First-principles data

crystal  space group  system  theory  change of the net moment by a vacancy [μB]
ScInS$_2$  P6$_3$/mmc, #194  neutral vacancy on the S sublattice  r2SCAN  0.00